First-principles data

BiNiO3 (P-1), temperature: 300 / r2SCAN+U / four-phonon scattering fraction for heat-carrying modes at 300 K from the Boltzmann transport equation with r2SCAN+U: 5.2 % / phonon mean free path at 50% cumulative lattice thermal conductivity at 300 K (BTE, r2SCAN+U): 43.9 nm
rhombohedral Ni16Mg9O32 (R3), temperature: 300 / r2SCAN+U / four-phonon scattering fraction for heat-carrying modes at 300 K from the Boltzmann transport equation with r2SCAN+U: 2.4 % / phonon mean free path at 50% cumulative lattice thermal conductivity at 300 K (BTE, r2SCAN+U): 69.8 nm
rhombohedral NiMg4O5 (R-3m), temperature: 300 / r2SCAN+U / four-phonon scattering fraction for heat-carrying modes at 300 K from the Boltzmann transport equation with r2SCAN+U: 8.3 % / phonon mean free path at 50% cumulative lattice thermal conductivity at 300 K (BTE, r2SCAN+U): 17.7 nm / r2SCAN+U isotope effect P = κ_pure/κ_nat − 1 on the lattice thermal conductivity at 300 K: 9.2 %
monoclinic Pt2Pd2Ni4Zn3CdO16 (C2), temperature: 300, grain: 50 / r2SCAN+U / four-phonon scattering fraction for heat-carrying modes at 300 K from the Boltzmann transport equation with r2SCAN+U: 3.5 % / phonon mean free path at 50% cumulative lattice thermal conductivity at 300 K (BTE, r2SCAN+U): 212.9 nm / fraction of bulk lattice thermal conductivity retained at a grain size of 50 nm (300 K, r2SCAN+U): 27 %
orthorhombic chromium sesquioxide (Cr2O3) (Immm), temperature: 300, grain: 20 / r2SCAN+U / four-phonon scattering fraction for heat-carrying modes at 300 K from the Boltzmann transport equation with r2SCAN+U: 3.4 % / phonon mean free path at 50% cumulative lattice thermal conductivity at 300 K (BTE, r2SCAN+U): 110.6 nm
tetragonal NiMg11O12 (P4/mmm), temperature: 300, grain: 20 / r2SCAN+U / four-phonon scattering fraction for heat-carrying modes at 300 K from the Boltzmann transport equation with r2SCAN+U: 7.0 % / phonon mean free path at 50% cumulative lattice thermal conductivity at 300 K (BTE, r2SCAN+U): 38.6 nm
infinite-layer FeSrO2, temperature: 300, grain: 50 / r2SCAN+U / four-phonon scattering fraction for heat-carrying modes at 300 K from the Boltzmann transport equation with r2SCAN+U: 8.2 % / phonon mean free path at 50% cumulative lattice thermal conductivity at 300 K (BTE, r2SCAN+U): 9.4 nm / fraction of bulk lattice thermal conductivity retained at a grain size of 50 nm (300 K, r2SCAN+U): 70 %
orthorhombic potassium cuprate(III) (KCuO2) (Immm) / r2SCAN+U / four-phonon scattering fraction for heat-carrying modes at 300 K from the Boltzmann transport equation with r2SCAN+U: 13.8 %
3R-silver iron oxide, temperature: 300 / r2SCAN+U / four-phonon scattering fraction for heat-carrying modes at 300 K from the Boltzmann transport equation with r2SCAN+U: 17.0 % / phonon mean free path at 50% cumulative lattice thermal conductivity at 300 K (BTE, r2SCAN+U): 49.9 nm
NiPd4O5 (P42/m), temperature: 300 / r2SCAN+U / four-phonon scattering fraction for heat-carrying modes at 300 K from the Boltzmann transport equation with r2SCAN+U: 10.0 % / phonon mean free path at 50% cumulative lattice thermal conductivity at 300 K (BTE, r2SCAN+U): 185.1 nm / r2SCAN+U isotope effect P = κ_pure/κ_nat − 1 on the lattice thermal conductivity at 300 K: 9.0 %
orthorhombic WVBiO6 (Pna2_1), temperature: 300 / r2SCAN+U / four-phonon scattering fraction for heat-carrying modes at 300 K from the Boltzmann transport equation with r2SCAN+U: 14.0 % / phonon mean free path at 50% cumulative lattice thermal conductivity at 300 K (BTE, r2SCAN+U): 16.9 nm
orthorhombic VTiTlO5 (P2_12_12_1) / r2SCAN+U / four-phonon scattering fraction for heat-carrying modes at 300 K from the Boltzmann transport equation with r2SCAN+U: 14.1 %
tetragonal Cu10BaO6 (P4_22_12), temperature: 300 / r2SCAN+U / four-phonon scattering fraction for heat-carrying modes at 300 K from the Boltzmann transport equation with r2SCAN+U: 17.1 % / phonon mean free path at 50% cumulative lattice thermal conductivity at 300 K (BTE, r2SCAN+U): 6.9 nm
orthorhombic Fe2GeO5 (Imm2), temperature: 300 / r2SCAN+U / four-phonon scattering fraction for heat-carrying modes at 300 K from the Boltzmann transport equation with r2SCAN+U: 5.2 % / phonon mean free path at 50% cumulative lattice thermal conductivity at 300 K (BTE, r2SCAN+U): 60.3 nm
monoclinic CuPbGe2O6 (P2_1/c), temperature: 300 / r2SCAN+U / four-phonon scattering fraction for heat-carrying modes at 300 K from the Boltzmann transport equation with r2SCAN+U: 11.1 % / phonon mean free path at 50% cumulative lattice thermal conductivity at 300 K (BTE, r2SCAN+U): 20.7 nm
orthorhombic WCrO4 (Cmmm), temperature: 300 / r2SCAN+U / four-phonon scattering fraction for heat-carrying modes at 300 K from the Boltzmann transport equation with r2SCAN+U: 3.0 % / phonon mean free path at 50% cumulative lattice thermal conductivity at 300 K (BTE, r2SCAN+U): 72.8 nm